Calculated properties

At the r2SCAN meta-GGA level, a (110)-oriented surface of Ru3 Ti5 in P4/mmm (4.3 Å thin film) shows a density of states within about 0.2 eV of the Fermi level of 1.222 states/eV per atom.

According to r2SCAN meta-GGA, ordered Ge2.5Si1.5C in Imm2 has a density of states within about 0.2 eV of the Fermi level of 0.078 states/eV per atom.

At the HSE06 hybrid DFT level, a (101)-oriented surface of Co5 Mn1 in P4/mmm (11.9 Å thin film) shows a density of states within about 0.2 eV of the Fermi level of 0.237 states/eV per atom, a spin polarisation near the Fermi level of -1.15 % and a largest spin moment on one atom of 3.883 μB.

According to r2SCAN meta-GGA, a (110)-oriented surface of Al1 Y2 Zn1 in Fm-3m (5.0 Å thin film) has a density of states within about 0.2 eV of the Fermi level of 0.934 states/eV per atom.

At the HSE06 hybrid DFT level, C2 Ta1 Zr1 in Pmmn shows a density of states within about 0.2 eV of the Fermi level of 0.213 states/eV per atom.

At the HSE06 hybrid DFT level, the (10-10) surface of LaRu2NiGa4 in R-3m (4.8 Å film) shows a density of states within about 0.2 eV of the Fermi level of 0.471 states/eV per atom.

At the r2SCAN meta-GGA level, the (100) surface of Mg2Sn5 in P4/mbm (15.6 Å film) shows a density of states within about 0.2 eV of the Fermi level of 0.402 states/eV per atom.

According to r2SCAN meta-GGA, a (110)-oriented surface of In1 Pd2 Ti1 in Fm-3m (6.7 Å thin film) has a density of states within about 0.2 eV of the Fermi level of 0.777 states/eV per atom.

According to HSE06 hybrid DFT, a (110) film of Al2 Ru3 W1 (~8 Å thick ({110} of the parent cubic lattice)) has a density of states within about 0.2 eV of the Fermi level of 0.425 states/eV per atom.

At the SG4 level, a (110) film of In1 Mg3 Zn2 (≈9-Å-thick layer with the outermost Mg substituted by Ag, indices in the ordered crystal's lattice basis) (remark: doubtful) shows a density of states within about 0.2 eV of the Fermi level of 0.424 states/eV per atom.

At the N12 level, In1 Pd3 Sn1 in C2/m shows a density of states within about 0.2 eV of the Fermi level of 0.321 states/eV per atom.

At the r²SCAN+rVV10 level, the (001) surface of Zr2Ti2C3 in C2/m (15.8 Å film) shows a density of states within about 0.2 eV of the Fermi level of 0.572 states/eV per atom.

According to BEEF-vdW, a (001) film of Mn1 Ni2 (thickness ≈ 11 Å, indexed as {100} in the underlying cubic cell, Pd substituted for the outermost Mn) has a density of states within about 0.2 eV of the Fermi level of 1.250 states/eV per atom, a spin polarisation near the Fermi level of -25.71 % and a largest spin moment on one atom of 3.175 μB.

According to DFT (PBEsol), Co2 Ge2 Pd1 in P4/mbm has a density of states within about 0.2 eV of the Fermi level of 0.576 states/eV per atom, a shear modulus (Hill average) of 72.84 GPa, a Young's modulus (Hill average) of 194.8 GPa, an elastic constant C11 of 301.9 GPa, an elastic constant C12 of 176.4 GPa and an elastic constant C13 of 124.5 GPa.

According to mBEEF, a (100)-oriented surface of Cr1 Rh8 in I4/mmm (8.0 Å thin film) has a density of states within about 0.2 eV of the Fermi level of 1.130 states/eV per atom.

According to DFT-LDA, a (11-20)-oriented surface of Nb1 O3 Sr1 in R-3c (8.5 Å thin film) has a density of states within about 0.2 eV of the Fermi level of 0.391 states/eV per atom.